DFT results

Q: What does AM05 give for an isolated sheet of Zr3Cl4F2?
A: The harmonic average of the effective mass of holes over crystal directions is 0.492 mₑ.

Task: estimate the DFT-r2SCAN result for CrSi2 in P6422 (-2.4% uniaxial strain along [0001]).
Answer: harmonic average of the effective mass of holes over crystal directions 1.149 mₑ, energy relative to the unstrained structure 9.122 meV per atom and uniaxial tensile stress (negative in compression) -10.74 GPa
Experimentally, unstrained CrSi2 (C40, P6222) has a hole mass of 3.2 m_e (density-of-states).

Task: estimate the PBE+rVV10L result for trigonal Cd5BeS3Se3 in #156.
Answer: harmonic average of the effective mass of holes over crystal directions 0.306 mₑ

Q: What does DFT-r2SCAN give for orthorhombic Cs2Sn2Cl3Br3 in #25 (-2.4% biaxial strain parallel to (001))?
A: The harmonic average of the effective mass of holes over crystal directions is 0.095 mₑ, the energy relative to the unstrained structure is 4.533 meV per atom and the mean in-plane stress (negative in compression) is -0.850 GPa.

Task: estimate the DFT-PBE result for an isolated sheet of HfSSe (uniaxially strained by +0.8% along a shortest lattice vector).
Answer: harmonic average of the effective mass of holes over crystal directions 0.198 mₑ, energy relative to the unstrained structure 0.581 meV per atom and in-plane uniaxial stress (+ tensile, − compressive) 0.583 N/m

Task: estimate the revPBE result for vacancy-ordered double perovskite Cs2TeCl6 (-1.5% uniaxial deformation along [110]) (remark: doubtful).
Answer: harmonic average of the effective mass of holes over crystal directions 2.111 mₑ

Q: What does DFT-PBEsol give for trigonal MgIn2HfO6 in #164 (+2.25% uniaxial deformation along [11-20]) (remark: doubtful)?
A: The harmonic average of the effective mass of holes over crystal directions is 1.787 mₑ.

Q: What does DFT-PBE give for CdHfO3 in C2/m?
A: The harmonic average of the effective mass of holes over crystal directions is 1.424 mₑ.